DFT results

compound, space group, theory, volume [Å³ per atom]
Hf1 Mo1 N2, P-6m2, WC, 12.5